Co diffusion along the [1-210] symmetric tilt boundary with a (10-13) boundary plane in hcp Ru was studied in GGA-PBEsol (remark: the same calculation in r2SCAN missed its lab check), where its migration barrier of the pair of substitutional Co and a vacancy on Ru sites (along [1-210]) equals 1.15 eV, its migration barrier of the pair of substitutional Co and a vacancy on Ru sites (along [30-3-2]) equals 2.86 eV, its migration barrier of the Co interstitial or interstitialcy (along [1-210]) equals 2.12 eV and its migration barrier of the Co interstitial or interstitialcy (along [30-3-2]) equals 3.22 eV.